Calculated properties

Compound  Space group  Case  Method  Result
trigonal Zr6GeSb2  P31m  neutral Sb monovacancy, 27-site supercell  DFT (PBEsol)  N(E) within ~0.4 eV of EF 0.686 states/eV per atom
tetragonal Ni3Co  P4/mmm  -  PET-OMat-S (machine-learned potential)  volume 10.8 Å^3/atom
rhombohedral TaHf2VC4  R-3m  -  HSE06 hybrid DFT  N(E) within ~0.4 eV of EF 0.252 states/eV per atom
trigonal Zn2RuZr3  P-3m1  -  MACE-MPA-0 (machine-learned potential)  incompressibility 132 GPa
La3NTeSe  P21/m  -  DFT (PBEsol)  min. optical phonon freq. at Γ (imag. as negative) 37.81 cm⁻¹
monoclinic Zr2Sc6O  C2/m  -  DFT (PBEsol)  incompressibility 73 GPa
hexagonal Mo2CSi  P-6m2  neutral Si monovacancy, 36-site supercell  HSE06 hybrid DFT  N(E) within ~0.4 eV of EF 0.397 states/eV per atom
triclinic Hf3Sc2YC5N  P1  -  r2SCAN meta-GGA  computed band gap 0.00 eV
orthorhombic ordered Sn0.25Ge0.75  Cmcm  (001) facet, 4.2-Å-thick slab passivated with hydrogen  HSE06 hybrid DFT  computed band gap 2.31 eV
cubic RuNbTa2  Fm-3m  neutral Nb monovacancy, 32-site supercell  r2SCAN meta-GGA  N(E) within ~0.4 eV of EF 0.654 states/eV per atom
MgZr2  C2/m  (10-11) surface, 8.2 Å film  EAM (force field)  surface energy 1.25 J/m²
JBW-type SiO2  -  -  HSE06 hybrid DFT  a-axis length 5.237 Å; cell length b 7.500 Å; c-axis length 8.089 Å
rhombohedral CrLiSe2  R-3m  -  DFT (PBEsol)  E_f -0.79 eV/atom
rhombohedral AlB3N4  R3m  (11-20) facet, 5.4 Å thin film  HSE06 hybrid DFT  ionization potential (IP) 6.29 eV
LaPtPdIn  P-6m2  (11-20) surface, 6.9 Å film  r2SCAN meta-GGA  workfunction 3.48 eV
Ba2IrO4  I4/mmm  C substituting for O (next to 1 Ir), 1 in 20  HISS  N(E) within ~0.4 eV of EF 0.149 states/eV per atom
mcbirneyite (V2Cu3O8)  -  (001) facet, 18.2 Å thin film  r2SCAN meta-GGA  conduction band minimum below the vacuum level 6.13 eV
tetragonal ordered Ta0.5Nb0.5W2Mo  P-4m2  neutral B at an interstitial site, 32-site supercell  TM  N(E) within ~0.4 eV of EF 0.449 states/eV per atom
monoclinic Ni6Pt2Fe  C2/m  (100) facet, 7.7 Å thin film  DFT (PBEsol)  surface energy 2.61 J/m²
trigonal MgH6Cu3O6Cl2  P-3m1  neutral Li at an interstitial site, 36-site supercell  r2SCAN meta-GGA  total spin magnetic moment of the cell 5 μ_B; maximum spin magnetic moment on a single atom 0.683 μ_B
Cd2OSe  I-42d  -  r²SCAN+D4  volume 21.3 Å^3/atom
rhombohedral GaLaO3  R-3c  H-for-O substitution, site fraction 1/18  HSE06 hybrid DFT  ΔE_sub 5.90 eV
tetragonal Nb3Ti4  I4/mmm  (110) facet, 6.9 Å thin film  r2SCAN meta-GGA  N(E) within ~0.2 eV of EF 1.700 states/eV per atom
tetragonal SnIr2SrSb  P4/nmm  (100) facet, 4.4 Å thin film  DFT (PBEsol)  surface energy 0.92 J/m²
trigonal PdPt2Sr6  P-31m  -  HSE06 hybrid DFT  computed band gap 0.00 eV
monoclinic PbMgS2  C2/m  (100) facet, 5.6 Å thin film  mBEEF  ionization potential (IP) 5.04 eV
hexagonal CuF3  P6322  Cd-for-Cu substitution, site fraction 1/6  PBEsol+DMFT  largest lasting magnetic moment of any d shell in the paramagnetic regime 1.798 μ_B; maximum instantaneous local moment of a d shell 1.849 μ_B
Pd2AuCuSn4  -  (10-10) film, about 11 Å thick, with Sb for the outermost Sn  optPBE-vdW  computed band gap 0.00 eV
monoclinic Bi4Ga4CdS  Cm  Zn-for-Ga substitution (site 4 of 4), site fraction 1/12  HSE06 hybrid DFT  computed energy gap between occupied and unoccupied states 0.000 eV
trigonal KGeVCl6  P312  neutral Cl self-interstitial, 27-site supercell  PBEsol+DMFT  largest lasting magnetic moment of any d shell in the paramagnetic regime 1.869 μ_B; maximum instantaneous local moment of a d shell 2.180 μ_B
orthorhombic antiperovskite Ba3GeO  -  (100) facet, 15.1 Å thin film  sX-LDA  ionization potential (IP) 2.03 eV
tetragonal CsIBrF  I4/mmm  -  DFT (PBEsol)  volume 34.8 Å^3/atom